Calculated properties

formula & case & method & remark & result \\
\hline
bare InAs(110) & etch step *AsH + HF(g) → F (on 1 In) + *AsH-H (HF splitting its H-F bond; once the site has reacted with 1 HF), 1.57 nm² cell & HSE06-D3(BJ)//r²SCAN+rVV10 & not checked against measurements; other bonds change too & energy of the same dissociation relative to the separated reactants, product in its lowest-energy structure found even if bonded otherwise than in the equation -0.32 eV \\
magnesium interstitial in amorphous SiOCN with 11% hydrogen & charge +1, Fermi level at the gap centre, ⟨lowest-energy site⟩ averaged over the simulation cells & r²SCAN+rVV10 on r²SCAN geometries & not checked against measurements; the glass is a bond-switching model; charge or spin leaves the guest in some cells; the glass settled further in some cells & incorporation energy with respect to bulk Mg 0.08 eV; solution energy relative to a free Mg atom -1.74 eV \\